Computed values

* ZrSiO4 (I41/amd), vacancy of O, net spin 1 μB at charge -1 and 0 μB at charge -2, in a metastable form at charge -1: DD-r2SCAN (remark: the spin is unsure; a lower electronic state was found; such values missed their lab check) vertical photoionization energy (electron release from charge -2) 1.97 eV, vertical emission energy if radiative (hole capture at charge -2) 5.71 eV
* amorphous InGaZnO4 of low density (5.24 g/cm³), O atom (bonded to 1 In and 2 Ga; 2.92 Å from the defect) at an O vacancy with one H 2.1 Å away (charge -1; as H on metal; the missing O was bonded to 2 Ga and 1 Zn; the metals nearest to the vacant site are Ga at 1.4 Å, Ga at 1.4 Å, Zn at 1.9 Å, Ga at 3.8 Å and In at 3.8 Å): HSE06 on r2SCAN geometries (remark: such values missed their lab check; a learned potential made the glass; metals trap two of the electrons, and in HSE06 such forms are almost never as stable as charge +1) quadrupole coupling C_Q of ¹⁷O 6.13 MHz